DFT results

Formula & Case & Method & Remark & Mean length of the stretching bonds [Å] \\
\hline
α-cristobalite SiO2(101) with 4.9 single silanols per nm² & band of the antisymmetric C-H stretch of CH3 bonded to N (the 2nd highest in wavenumber of 3 such; one mode per cell) at the reacting site after the step O-H* + Mo(NtBu)2(NMe2)2 → O-Mo(NtBu)2(NMe2)* + HNMe2, 1.6 nm² cell & DFT-PBEsol & the product may have lower forms & 1.103 \\
Si(111) surface with all other sites capped by H & band of the symmetric P-H stretch of PH2 bonded to Si (one mode per cell) at the reacting site after the step PH3(g) → PH2* + H* (at two neighbouring top atoms (bare Si and bare Si)), cell covering 1.2 square nanometres & DFT-PBEsol & the product may have lower forms & 1.437 \\